## O₅TiTlV (Pna2₁, #33), temperature: 300, mass of: Tl, mass: 39.0
Boltzmann equation in r²SCAN+U, with Tl's mass set to 39 results
share of the lattice thermal conductivity that is tunnelling between modes at 300 K by the Boltzmann equation in r2SCAN+U, with one element's mass changed: 66.89 %
share of the heat-carrying phonons' scattering that is by four-phonon collisions at 300 K by the Boltzmann equation in r2SCAN+U, with one element's mass changed: 16.9 %
free path beyond which half of the heat is carried at 300 K by the Boltzmann equation in r2SCAN+U, with one element's mass changed: 5.8 nm
lattice thermal conductivity along a at 300 K by the Boltzmann equation in r2SCAN+U, with one element's mass changed: 0.92 W/(m K)
lattice thermal conductivity along b at 300 K by the Boltzmann equation in r2SCAN+U, with one element's mass changed: 1.00 W/(m K)
lattice thermal conductivity along c at 300 K by the Boltzmann equation in r2SCAN+U, with one element's mass changed: 1.06 W/(m K)